DFT results

We ran DFT-PBEsol on rocksalt BaO [Fm3̄m] and found that its ε∞ (isotropic average) is 4.280, its directionally averaged long-wavelength refractive index is 2.069 and its linear birefringence (e-ray index minus o-ray index) is 0.000. When it is measured, the electronic permittivity is 3.9 (square of refractive index) and the refractive index is 1.98 (at 589.3 nm, 293 K).

We ran DFT (r2SCAN) on Ba2Li3Ge [R-3m] (remark: doubtful: it relaxed to a cell whose proportions differ from the given one's by over 8%; without LO-TO splitting) and found that its highest optical phonon frequency at Γ is 334 1/cm.

We ran PET-OMat-S (machine-learned potential) on LiAlI₄ [I4̄] and found that its VRH shear modulus G is 2.48 GPa, its E_VRH is 6.08 GPa, its C11 is 5.65 GPa, its C12 is 1.08 GPa, its C13 is 3.84 GPa and its C33 is 8.07 GPa.

When Fe6ZnGe [P4/mmm] (+0.8% biaxial strain in the (001) plane) is calculated with DFT-PBEsol, the lowest zone-center optical phonon frequency (negative if imaginary) is 160.2 1/cm.

When Pd₅Pt [P4/mmm] is calculated with WC, the mean atomic volume is 14.6 Å^3/atom.

When SrMgIrGa [R3m] (keeping the SrMgNiGa lattice) is calculated with DFT (LDA) (remark: doubtful), the average vF is 4.748 10⁵ m/s.

When CeFeGe₃ [I4mm] (+2% uniaxial strain parallel to [001]) is calculated with CHGNet 0.3.0 (machine-learned potential), the mean atomic volume is 18.2 Å^3/atom.

We ran DFT (r2SCAN) on Sc₂S [P3̄m1] (+3.6% [11̄00] uniaxial strain, lateral dimensions fixed) (remark: without LO-TO splitting) and found that its highest optical phonon frequency at Γ is 326 1/cm.

When Al3B2As5 [Imm2] (+3% biaxial strain in the (100) plane) is calculated with hybrid DFT (HSE06), the calculated band gap is 1.16 eV.

We ran DFT (r2SCAN) on RbY2TlS4 [P-6m2] and found that its hole effective mass (harmonic mean over directions) is 1.025 m₀.

We ran hybrid DFT (HSE06) on YZrF₆ [Fm3̄m] (+1.5% uniaxial strain parallel to [110]) and found that its calculated band gap is 0.00 eV.

When Sr₂Lu₂Cu₂Se₃S₃ [Cm] is calculated with r2SCAN+SOC, the calculated band gap is 1.40 eV.